formula, case, method, remark, result
Ga₂O₃ (amorphous), "O atom (bonded to 3 Ga; 3.62 Å from the defect) (the higher in coupling of 2 such) at an O vacancy holding one H (charge -1; as H on metal; the missing O was bonded to 3 Ga; nearest metals Ga at 1.7 Å, Ga at 1.8 Å, Ga at 2.5 Å, Ga at 3.0 Å and Ga at 3.7 Å)", HSE06 on r2SCAN geometries, "such values missed their lab check; a learned potential made the glass; metals trap two of the electrons, and in HSE06 such forms are almost never as stable as charge +1; the sign means little, as η is near 1", C_Q(¹⁷O) -3.39 MHz
the gas-phase ion-pair formation e⁻ + FeF(CO)2 → Fe(CO)2⁺ + F⁻ + e⁻, -, B2GP-PLYP-D3(BJ)//ωB97X-D3(BJ), not checked against measurements; a ground state's spin is unsure; spin-contaminated, thermochemical reaction threshold ΔE(0 K) 7.66 eV
"dissociative electron ionisation of an isolated BiOF molecule into BiO⁺, atomic fluorine and 2 outgoing electrons", -, r2SCAN-D4//ωB97X-D3(BJ), not checked against measurements, thermochemical reaction threshold ΔE(0 K) 12.25 eV
amorphous SiO₂ with 4.1 OH groups per square nanometer, "reaction O-SiMe(OMe)2* + H2O → O-SiMe(OH)(OMe)* + MeOH (co-reactant's ligand exchange; following O-H* + SiMe(OMe)3 → O-SiMe(OMe)2* + MeOH; the grafted Si is bonded to one O of the surface), A = 1.45 nm² per surface cell", ωB97M-V//r2SCAN+rVV10, not checked against measurements; one patch of a glass that a learned potential made, "E_ads of the unreacted molecule (negative = bound) -0.47 eV; energy of the separated products relative to the separated reactants 0.23 eV; reaction energy from separated reactants to separated products, best site found -0.03 eV; reaction energy from separated reactants to adsorbed products, before desorption -0.21 eV; desorption energy of the gaseous product 0.45 eV"
CNH adsorbed on Pt(111), -, rev-vdW-DF2, -, q_ads (Bader) -0.13 e; adsorption-induced work function shift Δφ for a surface area of 1.29 nm² per adsorbate -0.26 eV; highest harmonic vibrational frequency of the adsorbate 3443 1/cm
alpha-Al₂O₃, "vacancy on the Al sublattice neighboring a N-on-O substitution, charge -3, spin 1/2, about C1 symmetry, nucleus: Al with 1 N at 1.82 Å and 5 O at 1.89 to 2.01 Å, 1.82 Å from the atom with the most spin", HSE06, -, ²⁷Al quadrupolar coupling constant -10.6 MHz; quadrupole asymmetry parameter 0.41; atomic spin population (Voronoi partitioning) 0.005 electrons; local s-channel spin population (PAW-sphere projection) -0.004 electrons; PAW-sphere p spin population of the atom -0.004 electrons; d contribution to the site's PAW-sphere spin magnetisation 0.004 electrons
"bare, unpassivated (001) surface of the C54 polymorph of TiSi₂", "surface Ti atom (bonded to 8 Si, and to S of the adsorbate; level with the adsorbate-free surface's top heavy atom) beside intact adsorbed EtSH, adsorbate coverage of 0.64 per nm²", PBEsol ΔSCF on r2SCAN+rVV10 geometries, "its lab check passed, but had no case like this; the thin slab distorts; the surface is metastable, as it has a lower form; its calibration, in a metal, may not carry over", "Ti 2p3/2 BE (vs. EF, one-point calibration to experiment) 453.83 eV"
hydrogen-terminated Si-face 4H-SiC(0001) surface (one H on each surface Si), "band of the Si-H stretch of SiH bonded to three C (5 modes per cell) at the reacting site before the step Si-H* + MoO2Cl2 → Si-MoO2Cl* + HCl, in-plane cell area of 1.0 nm²", r2SCAN+rVV10, -, mean internuclear distance r of the bonds taking part in the stretch 1.490 Å; axial component of the bond's Cartesian interatomic force constant 15.8 eV/Å²
Cl-covered Si(001)-2×1, "reaction SiH4(g) + Cl* → H* + SiH3Cl(g) (exchange with a surface group; the two bonds swap partners) at a surface Ge atom next to Ge, A = 2.36 nm² per surface cell", rev-vdW-DF2//r2SCAN+rVV10, not checked against measurements; a higher saddle may lie on the way; other bonds change too; the saddle covers only a later part of the step, activation energy with respect to the adsorbed reactant 1.29 eV; ΔETS with reactants at infinite separation as reference 1.16 eV; reverse reaction barrier relative to the adsorbed product state 1.22 eV
CH₃CHCH₂_ads on cobalt (0001), -, detailed balance with unit sticking on rev-vdW-DF2, this method missed its lab check on binding energies, log10 of the desorption rate constant in s⁻¹ at 200 °C 5.5; log10 of the desorption rate constant in s⁻¹ at 300 °C 7.6; log10 of the desorption rate constant in s⁻¹ at 400 °C 9.0
"oxygen vacancy in amorphous mixed Ga–Zn oxide, metal ratio Ga:Zn = 1:2", averaged over sites, DD-PBE0, a learned potential made the glass; not checked against measurements, "smallest single-jump barrier for the vacancy to move, charge +2 0.79 eV"
"In-Ga-Zn oxide (amorphous, 3:2:1 metal atomic ratio)", "O atom (bonded to 1 In, 1 Ga and 1 Zn; 3.77 Å from the defect) at an O vacancy holding one H (charge -1; as H on metal; the missing O was bonded to 2 In and 1 Zn; nearest metals In at 2.0 Å, Zn at 2.3 Å, In at 2.5 Å, Ga at 2.8 Å and Ga at 3.4 Å)", r2SCAN, "such values missed their lab check; a learned potential made the glass; it may ionize in a larger cell; metals trap two of the electrons, and in HSE06 such forms are almost never as stable as charge +1", C_Q(¹⁷O) -3.48 MHz; η (EFG) 0.60